When monoclinic IrPtNi2Si4 in #6 is calculated with PBEsol, the density of electronic states g(E) within roughly 0.4 eV on either side of the Fermi level is 0.261 states/eV per atom.
We ran r2SCAN on V_{Te}⁰ (site 2 of 2) in rhombohedral La8SbP3Te4 in #166 (32-atom cell) and found that its density of electronic states g(E) within roughly 0.4 eV on either side of the Fermi level is 0.517 states/eV per atom.
When V_{Mo}⁰ (site 3 of 4) in rhombohedral Mo4C3 in #160 (28-atom cell) is calculated with PBEsol, the density of electronic states g(E) within roughly 0.4 eV on either side of the Fermi level is 0.573 states/eV per atom.
When orthorhombic LuNi2Al5 in #71 is calculated with GAM, the density of electronic states g(E) within roughly 0.4 eV on either side of the Fermi level is 0.338 states/eV per atom.
When rhombohedral Hf6Zn5CoN2 in #166 (far pair) is calculated with vdW-DF3-opt1, the density of electronic states g(E) within roughly 0.4 eV on either side of the Fermi level is 0.553 states/eV per atom.
We ran r2SCAN on Fe_{Pd} in trigonal Pd2In3 in #164 (1 in 12) (remark: doubtful) and found that its density of electronic states g(E) within roughly 0.4 eV on either side of the Fermi level is 0.326 states/eV per atom.
We ran r2SCAN+SOC on Ti_{Zr} in trigonal Sc3ZrSn2N2 in #156 (1 in 4) and found that its density of electronic states g(E) within roughly 0.4 eV on either side of the Fermi level is 0.389 states/eV per atom.
We ran r2SCAN+D3(BJ)-ATM on HfTa2WSi2 in Fmm2 and found that its density of electronic states g(E) within roughly 0.4 eV on either side of the Fermi level is 0.560 states/eV per atom.
When V_{Pd}⁰ (site 3 of 3) in orthorhombic Pd5Sn in #65 (36-atom cell) is calculated with MS-PBEl, the density of electronic states g(E) within roughly 0.4 eV on either side of the Fermi level is 0.746 states/eV per atom.
When Bi_{Sb} in trigonal Hf6IrSb2 in #157 (1 in 6) is calculated with r2SCAN, the density of electronic states g(E) within roughly 0.4 eV on either side of the Fermi level is 0.568 states/eV per atom.
We ran HSEsol on Li_{Ga} in triclinic Ca2Pt2Ga in #2 (1 in 6) and found that its density of electronic states g(E) within roughly 0.4 eV on either side of the Fermi level is 0.300 states/eV per atom.
When orthorhombic Sc4Zn6SiGe in #42 is calculated with vdW-DF3-opt2, the density of electronic states g(E) within roughly 0.4 eV on either side of the Fermi level is 0.556 states/eV per atom.
We ran r2SCAN on Cr_{Y} in cubic YB6 (yttrium hexaboride) in #221 (1 in 4) and found that its density of electronic states g(E) within roughly 0.4 eV on either side of the Fermi level is 0.119 states/eV per atom, its spin polarization around the Fermi energy is -0.41 %, its total magnetization of the cell is 4.354 μB and its maximum local spin moment is 4.000 μB.
When Co_{Al}⁰ in hexagonal Hf3RhCoCuAl3 in #174 (27-atom cell) is calculated with r2SCAN+rVV10, the density of electronic states g(E) within roughly 0.4 eV on either side of the Fermi level is 0.431 states/eV per atom, the spin polarization around the Fermi energy is -0.44 % and the maximum local spin moment is 1.698 μB.
We ran r2SCAN on a neutral N vacancy (next to 3 Ge and 1 In) in Zn3In2Ge3N8 in Cmm2 (32-atom cell) and found that its density of electronic states g(E) within roughly 0.4 eV on either side of the Fermi level is 0.139 states/eV per atom.
We ran r2SCAN on tetragonal ScTi2Co3 in #123 and found that its density of electronic states g(E) within roughly 0.4 eV on either side of the Fermi level is 0.441 states/eV per atom, its spin polarization around the Fermi energy is 65.22 % and its maximum local spin moment is 1.311 μB.
When Pt substituting for Pd in PdAl in P213 (1 in 16) is calculated with LDA, the density of electronic states g(E) within roughly 0.4 eV on either side of the Fermi level is 0.272 states/eV per atom.
When Si_{Ni}⁰ (next to 5 Si and 3 V) in rhombohedral VNi2Si3 in #160 (24-atom cell) is calculated with HSE06, the density of electronic states g(E) within roughly 0.4 eV on either side of the Fermi level is 0.337 states/eV per atom.
We ran r2SCAN-L on Al substituting for Si in TaNiSi in R-3m (1 in 8) and found that its density of electronic states g(E) within roughly 0.4 eV on either side of the Fermi level is 0.564 states/eV per atom.
When O_{i}⁰ in orthorhombic Pt5Zn6 in #71 (33-atom cell) is calculated with r2SCAN, the density of electronic states g(E) within roughly 0.4 eV on either side of the Fermi level is 0.238 states/eV per atom.
We ran MS1 on Ti substituting for Ta (site 3 of 3) in Ta3NbC4 in R-3m (16.7% Ti) and found that its density of electronic states g(E) within roughly 0.4 eV on either side of the Fermi level is 0.306 states/eV per atom.
We ran PBEsol on a neutral Nb vacancy (site 2 of 2) in Ta10Nb3 in P-1 (26-atom cell) and found that its density of electronic states g(E) within roughly 0.4 eV on either side of the Fermi level is 1.282 states/eV per atom.
When N_{B} in hexagonal MnB2 (manganese diboride) in #191 (1 in 16) is calculated with MS1, the density of electronic states g(E) within roughly 0.4 eV on either side of the Fermi level is 0.255 states/eV per atom, the total magnetization of the cell is 0.000 μB and the maximum local spin moment is 2.713 μB.
We ran PBEsol on Ag_{Mg} in orthorhombic YbMgSi in #62 (1 in 8) and found that its density of electronic states g(E) within roughly 0.4 eV on either side of the Fermi level is 4.853 states/eV per atom.
When V_{Ag}⁰ in tetragonal PtAgCu6 in #123 (32-atom cell) is calculated with HSE06, the density of electronic states g(E) within roughly 0.4 eV on either side of the Fermi level is 0.210 states/eV per atom.
We ran r2SCAN+SOC on Zr2V3Ir in R-3m and found that its density of electronic states g(E) within roughly 0.4 eV on either side of the Fermi level is 0.782 states/eV per atom.
We ran HSE06 on Zn_{Ga} in cubic HfFeCoGa in #216 (1 in 8) and found that its density of electronic states g(E) within roughly 0.4 eV on either side of the Fermi level is 0.210 states/eV per atom.
When SrLa3Li2 in P4/mmm is calculated with mBEEF, the density of electronic states g(E) within roughly 0.4 eV on either side of the Fermi level is 1.459 states/eV per atom.
When trigonal HfSn3S7Te in #156 is calculated with GAM, the density of electronic states g(E) within roughly 0.4 eV on either side of the Fermi level is 0.149 states/eV per atom.
When orthorhombic Ca2IrRhAl in #44 is calculated with HSE06, the density of electronic states g(E) within roughly 0.4 eV on either side of the Fermi level is 0.327 states/eV per atom.
We ran r2SCAN on As_{S} in rhombohedral RbEuS2 in #166 (1 in 14) and found that its density of electronic states g(E) within roughly 0.4 eV on either side of the Fermi level is 0.562 states/eV per atom, its spin polarization around the Fermi energy is 93.92 %, its total magnetization of the cell is 41 μB and its maximum local spin moment is 6.398 μB.
When V_{C}⁰ (next to 1 Nb and 5 Ta) in monoclinic TiTa3NbC5 in #8 (30-atom cell) is calculated with HSE06, the density of electronic states g(E) within roughly 0.4 eV on either side of the Fermi level is 0.245 states/eV per atom.